Compound; Symmetry; Case; Method; Remark; Result
B8 BaO; -; substitutional As on the O site, 1 out of 24; WC; -; calculated gap between the highest occupied and lowest unoccupied levels 0.252 eV
In3PAs2; P3m1; neutral In vacancy (site 6 of 6), periodic cell with 48 atoms; HISS; doubtful: the moment doesn't fit the electron count, so bands are partly filled on this k-mesh; "calculated gap between the highest occupied and lowest unoccupied levels 0.000 eV; net μ_spin per cell 2 μB; largest single-site spin moment (m_max) 0.326 μB"
Ga4NPAs2; Amm2; -; r2SCAN+rVV10; -; calculated gap between the highest occupied and lowest unoccupied levels 0.000 eV
Rb2Mn3S4; C2/m; -; GGA-PBEsol; not the ground state; calculated gap between the highest occupied and lowest unoccupied levels 0.100 eV
MgMnVP2O8F2; P-1; neutral O vacancy (site 4 of 4), 30-atom cell; HSE; -; "calculated gap between the highest occupied and lowest unoccupied levels 0.255 eV; net μ_spin per cell 12 μB; largest single-site spin moment (m_max) 4.003 μB"
α-BeO; -; substitutional Se on the Be site, 1 out of 36; DD-r2SCANH; -; calculated gap between the highest occupied and lowest unoccupied levels 5.028 eV
ordered Ba1.5Ca0.5GeO4; P-3m1; substitutional Cl on the O site (2-fold site), 1 out of 16; DD-r2SCANH; -; "calculated gap between the highest occupied and lowest unoccupied levels 3.110 eV; net μ_spin per cell 1 μB; largest single-site spin moment (m_max) 0.313 μB"
In2SbBi; P-4m2; neutral Bi-on-Sb antisite defect, periodic cell with 32 atoms; mBEEF; -; calculated gap between the highest occupied and lowest unoccupied levels 0.000 eV
ordered In0.8Ga0.2N; R3m; neutral N vacancy (site 1 of 5), periodic cell with 30 atoms; HSE; -; calculated gap between the highest occupied and lowest unoccupied levels 0.000 eV
PbSnS2; P1; I substituting for S (site 2 of 6), 1 in 12; OFR2; -; calculated gap between the highest occupied and lowest unoccupied levels 0.000 eV
ZrSe3; P21/m; substitutional Zn on the Se site (site 2 of 3), 1 out of 24; HSE; -; calculated gap between the highest occupied and lowest unoccupied levels 0.000 eV
Cd4Hg3Te7; R3m; Mg substituting for Cd (site 3 of 4), 1 in 12; GAM; -; calculated gap between the highest occupied and lowest unoccupied levels 0.056 eV
hexagonal Ga2S3; -; substitutional As on the S site (site 1 of 3), 1 out of 18; WC; doubtful; calculated gap between the highest occupied and lowest unoccupied levels 0.038 eV
stannite-type Cu2ZnGeSe4; -; substitutional Ir on the Cu site, 1 out of 8; HSE; -; calculated gap between the highest occupied and lowest unoccupied levels 0.000 eV
ScAlTiO5; Cmc21; Cl substituting for O (site 1 of 5), 1 in 30; DD-RSH-CAM; -; "calculated gap between the highest occupied and lowest unoccupied levels 4.063 eV; net μ_spin per cell 1 μB; largest single-site spin moment (m_max) 0.759 μB"
VPtSe4; -; sheet; GGA-PBEsol; doubtful: the moment doesn't fit the electron count, so bands are partly filled on this k-mesh; calculated gap between the highest occupied and lowest unoccupied levels 0.000 eV
Cd4Hg2Se3Te3; P3m1; substitutional Au on the Hg site (next to 1 Se and 3 Te), 1 out of 6; PBE0; doubtful; "calculated gap between the highest occupied and lowest unoccupied levels 0.000 eV; net μ_spin per cell 0.000 μB; largest single-site spin moment (m_max) 0.000 μB"
Ti2Sn2SSe7; P3m1; neutral Sn vacancy (site 1 of 2), 36-atom cell; vdW-DF-C09; -; calculated gap between the highest occupied and lowest unoccupied levels 0.000 eV
In2GaSb3; P3m1; Se substituting for Sb (site 4 of 6), 1 in 18; GGA-PBEsol; -; calculated gap between the highest occupied and lowest unoccupied levels 0.000 eV
In7P2Sb5; P1; substitutional Ge on the Sb site (site 5 of 5), 1 out of 10; HSE; -; calculated gap between the highest occupied and lowest unoccupied levels 0.000 eV
chalcopyrite CuGaTe2; -; substitutional Se on the Cu site, 1 out of 16; DSH; -; "calculated gap between the highest occupied and lowest unoccupied levels 0.822 eV; net μ_spin per cell 1 μB; largest single-site spin moment (m_max) 0.343 μB"
ordered Ga0.5Al2.5N2P; P3m1; neutral N vacancy (site 1 of 4), periodic cell with 36 atoms; HSE; -; "calculated gap between the highest occupied and lowest unoccupied levels 0.000 eV; largest single-site spin moment (m_max) 0.051 μB"
Nb3Al2C; P4132; Co substituting for Nb, 1 in 12; AM05; -; calculated gap between the highest occupied and lowest unoccupied levels 0.000 eV
Ba2WO5; Pnma; substitutional Co on the W site, 1 out of 4; DSH; -; "calculated gap between the highest occupied and lowest unoccupied levels 2.477 eV; net μ_spin per cell 3 μB; largest single-site spin moment (m_max) 3.038 μB"